Simulation summary

[DFT-HSE06] Si2N2O (Cmc21), vacancy of O next to a vacancy of O, charge -1, spin 1/2, about Cs symmetry, nucleus: N with 3 Si at 1.72 to 1.80 Å, 4.36 Å from the atom with the most spin, mean of 2 alike: p-projected spin magnetization within the atom's PAW sphere = 0.011 electrons